amorphous In-Ga-Zn oxide (In:Ga:Zn = 4:1:1), In atom (bonded to 6 O at 2.08 to 2.27 Å), defect-free, quenched sample 3 by HSE06 on r2SCAN geometries (remark: such values missed their lab check, which had only other elements; a learned potential made the glass) → ¹¹⁵In C_Q 95 MHz